{"compound": "monoclinic TbSO₅H", "space_group": "P2₁/c", "method": "r2SCAN", "bulk modulus B [GPa]": 71}
{"compound": "rhombohedral Pu₃PaLi₃S₈", "space_group": "R3̄m", "method": "r2SCAN", "net magnetization [T]": 0.54}
{"compound": "monoclinic DyTb₂Na₃Te₆", "space_group": "C2/m", "method": "r2SCAN+rVV10", "density of states effective mass for electrons [m_e]": 1.2, "electron effective density of states (Nc) at room temperature [per cm³]": 3.4e+19, "spacing of the two lowest CBs [eV]": 0.33, "hole mass [m_e]": 0.52, "mdh* [m_e]": 1.0, "effective density of states in the valence band at room temperature [per cm³]": 2.6e+19}
{"compound": "hexagonal GaTi₄GeN₂", "space_group": "P6̄m2", "method": "r2SCAN", "average interband ε₂ between 800 and 2500 nm": 37}
{"compound": "tetragonal In₂Rh₆C", "space_group": "P4/mmm", "method": "r2SCAN", "remark": "metallic, and in good metals electrons carry most of the heat", "Pugh's ratio B/G": 2.67, "longitudinal speed of sound [km/s]": 5.41, "transverse speed of sound [km/s]": 2.71, "average acoustic velocity [km/s]": 3.04, "Debye temperature [K]": 372, "theoretical minimum κL [W m⁻¹ K⁻¹]": 1.0}
{"compound": "KCuHF6", "space_group": "P1", "method": "r2SCAN shifted to the HSE06 gap", "direct-transition absorption onset at α = 1 × 10⁴ cm⁻¹ [eV]": 2.86, "calculated absorption onset energy minus bandgap [eV]": 0.09, "direct-transition absorption onset at α = 10 × 10⁴ cm⁻¹ [eV]": 3.19, "direct optical absorption coefficient α at λ = 589 nm [per μm]": 0.00, "limiting efficiency of a 0.5-micrometre-thick solar cell based on the direct absorption spectrum [%]": 5.9}
{"compound": "rhombohedral Ni₃TiSb₂P₆O₂₄", "space_group": "R3", "method": "r2SCAN+U", "log-log slope of magnetic moment versus volume": -0.03, "inverse volume compressibility [GPa]": 99.6}
{"compound": "orthorhombic CoHf₄N₂", "space_group": "Cmcm", "method": "r2SCAN", "D(EF) [per eV per atom]": 0.37}
{"compound": "trigonal NaTl₃Se₂O₈", "space_group": "P3̄m1", "method": "HSE06", "calculated electronic band gap [eV]": 4.54}
{"compound": "In3Te", "space_group": "Pmmn", "method": "r2SCAN+rVV10", "wavelength of the dip in reflectivity [nm]": 610, "reflectivity at the dip [%]": 69}
{"compound": "tetragonal In₂GeTe", "space_group": "I4̄2d", "method": "r2SCAN+rVV10", "stiffness matrix element C11 [GPa]": 62.6, "stiffness matrix element C12 [GPa]": 37.1, "stiffness matrix element C13 [GPa]": 35.9, "stiffness matrix element C33 [GPa]": 65.1, "stiffness matrix element C44 [GPa]": 27.5, "stiffness matrix element C66 [GPa]": 28.1}
{"compound": "rhombohedral V₃Zn₂O₈", "space_group": "R3̄m", "method": "r2SCAN+U", "net magnetic moment μ [Bohr magnetons per atom]": 0.00}
{"compound": "orthorhombic CoTaGe", "space_group": "Pnma", "method": "r2SCAN", "reflectivity at 450 nm [%]": 51, "reflectivity at 550 nm [%]": 51, "reflectivity at 633 nm [%]": 53, "reflectivity at 650 nm [%]": 53}
{"compound": "orthorhombic Tl₅La₃", "space_group": "Cmcm", "method": "r2SCAN", "dNN(Tl–Tl) [angstrom]": 3.13, "NN La–Tl separation [angstrom]": 3.25}
{"compound": "CaTiTeO6", "space_group": "P312", "method": "HSE06", "calculated smallest direct band-gap energy Eg,dir [eV]": 4.59, "calculated energy gap including spin-orbit interaction [eV]": 4.30, "calculated direct band gap with SOC [eV]": 4.58}
{"compound": "monoclinic BiGaCa₄", "space_group": "C2/c", "method": "r2SCAN", "D(EF) [per eV per atom]": 0.18}
{"compound": "Sr4Zn3Ga", "space_group": "Pmm2", "method": "r2SCAN", "elastic shear modulus [GPa]": 13.3, "Young's modulus of elasticity [GPa]": 34.5, "Poisson's ratio": 0.30, "density ρ [g/cm³]": 4.10, "inverse volume compressibility [GPa]": 28.2, "universal anisotropy index A^U": 0.80}
{"compound": "Sc2TiNiCu2Al3", "space_group": "Amm2", "method": "r2SCAN", "scandium 3d density of states at the Fermi energy per eV per scandium atom": 0.61, "titanium 3d density of states at the Fermi energy per eV per titanium atom": 1.43, "nickel 3d density of states at the Fermi energy per eV per nickel atom": 0.28, "copper 3d density of states at the Fermi energy per eV per copper atom": 0.12, "aluminum 3p density of states at the Fermi energy per eV per aluminum atom": 0.24}
{"compound": "monoclinic FeHfS₃O₁₂", "space_group": "Cc", "method": "r2SCAN+U", "net magnetic moment μ [Bohr magnetons per atom]": 0.00}
{"compound": "monoclinic CeK₂Br₂Cl₄", "space_group": "C2/m", "method": "HSE06", "calculated smallest direct band-gap energy Eg,dir [eV]": 3.07, "calculated energy gap including spin-orbit interaction [eV]": 2.81, "calculated direct band gap with SOC [eV]": 2.86}
{"compound": "Mg12Ga6Sn", "space_group": "R-3", "method": "r2SCAN", "NN Mg–Ga separation [angstrom]": 2.88, "NN Mg–Sn separation [angstrom]": 3.13}
{"compound": "CsSbO2", "space_group": "C2/c", "method": "r2SCAN with spin–orbit coupling", "spin-orbit-induced spin splitting in the valence band [meV]": 0.00, "VB spin-splitting coefficient α [eV Å]": 0.00, "conduction-band spin splitting [meV]": 0.00, "conduction-band spin-splitting constant α [eV Å]": 0.00}
{"compound": "RbPaS3", "space_group": "Pm-3m", "method": "r2SCAN+rVV10", "mean atomic volume [A^3/atom]": 28.7}
{"compound": "tetragonal Zr₃GeO₈", "space_group": "I4̄2m", "method": "r2SCAN", "r²SCAN energy gap without spin-orbit interaction [eV]": 4.60}